compound  system  theory  remark  ΔE_tot w.r.t. the polar polymorph [meV per 5-atom cell]
monolayer Ga2SeTe2 in the α-In2Se3 structure with atomic sequence Se–Ga–Te–Ga–Te from bottom to top  ref. polar phase with the 4-coordinated metal on the bottom, AbCaB stacking with both metals 6-coordinated and the central anion centred, polar-phase lattice constant  r2SCAN  not checked against measurements; rough, as the gap is nearly or fully closed; the gap closes away from the polar form, so it's sensitive to the k-mesh; the polar form is unstable  368.42
an α-In2Se3-type monolayer of Ga2S3  in a form with both metals fourfold, on its own relaxed lattice  r2SCAN  not checked against measurements  62.06